Calculated properties

When CaZrFe4 (F-43m) is calculated with r²SCAN, the total magnetic moment per atom is 1.14 μ_B/atom.